Computed values

crystal	space group	experiment	theory	result
VPtSi (vanadium platinum silicide)	Pnma	-	r²SCAN	density 10.53 g/cm3; decomposition energy ΔEd (compound minus competing phases) -95 meV atom⁻¹; cohesive energy (E_coh) 5.79 eV per atom
KBO2	Cmc21	KBO2 (R-3c): density 2.3 g/cm³ (298 K)	r²SCAN	density 2.37 g/cm3; decomposition energy ΔEd (compound minus competing phases) 49 meV atom⁻¹; cohesive energy (E_coh) 5.60 eV per atom
monoclinic GeAs	-	density 5.37 g/cm³ (SiAs type, directly measured density)	r2SCAN+rVV10	density 5.19 g/cm3; decomposition energy ΔEd (compound minus competing phases) -12 meV atom⁻¹; cohesive energy (E_coh) 3.62 eV per atom
TlInO2 (thallium indium oxide)	R-3m	-	r²SCAN	density 9.43 g/cm3; decomposition energy ΔEd (compound minus competing phases) 70 meV atom⁻¹; cohesive energy (E_coh) 3.88 eV per atom
Li2HfP2 (lithium hafnium phosphide)	P-3m1	-	r²SCAN	density 5.04 g/cm3; decomposition energy ΔEd (compound minus competing phases) -51 meV atom⁻¹; cohesive energy (E_coh) 4.33 eV per atom; DOS(EF) 0.024 per eV per atom
intermetallic Ba6NiHgSn	Immm	-	r²SCAN	density 5.27 g/cm3; decomposition energy ΔEd (compound minus competing phases) 91 meV atom⁻¹; cohesive energy (E_coh) 2.60 eV per atom
Cs2NaMoCl6 (cesium sodium molybdenum chloride)	R3	-	r2SCAN+U+rVV10	density 3.44 g/cm3; decomposition energy ΔEd (compound minus competing phases) 42 meV atom⁻¹
NiRuF6 (nickel ruthenium fluoride)	R-3	-	r2SCAN+rVV10	density 4.91 g/cm3; decomposition energy ΔEd (compound minus competing phases) -40 meV atom⁻¹; cohesive energy (E_coh) 4.23 eV per atom
LiZn2InSe4 (lithium zinc indium selenide)	I-42m	-	r²SCAN	density 4.86 g/cm3; decomposition energy ΔEd (compound minus competing phases) 8 meV atom⁻¹; cohesive energy (E_coh) 3.07 eV per atom
ThTaON2	Pnma	-	r²SCAN	density 11.59 g/cm3; decomposition energy ΔEd (compound minus competing phases) 243 meV atom⁻¹; cohesive energy (E_coh) 7.41 eV per atom; DOS(EF) 0.38 per eV per atom
MgCs2SiTe4	I-42m	-	r2SCAN+rVV10	density 4.62 g/cm3; decomposition energy ΔEd (compound minus competing phases) 3 meV atom⁻¹; cohesive energy (E_coh) 3.18 eV per atom
Ru7B3 (ruthenium boride)	P63mc	density 10.789 g/cm³ (X-ray)	PBE	density 10.66 g/cm3; decomposition energy ΔEd (compound minus competing phases) 63 meV atom⁻¹; cohesive energy (E_coh) 6.74 eV per atom; DOS(EF) 0.88 per eV per atom
intermetallic NiBe2	Fddd	-	r²SCAN	density 5.00 g/cm3; decomposition energy ΔEd (compound minus competing phases) 19 meV atom⁻¹; cohesive energy (E_coh) 4.42 eV per atom; DOS(EF) 0.24 per eV per atom
Ca2TeSe	P4/nmm	-	r2SCAN+rVV10	density 4.11 g/cm3; decomposition energy ΔEd (compound minus competing phases) 31 meV atom⁻¹; cohesive energy (E_coh) 4.51 eV per atom
Lu4CoMnO8	P2/m	-	r2SCAN+U	density 9.33 g/cm3
Sc2Ti2Ru7As6 (scandium titanium ruthenium arsenide)	Fmmm	-	r²SCAN	density 8.60 g/cm3; cohesive energy (E_coh) 5.35 eV per atom; DOS(EF) 0.73 per eV per atom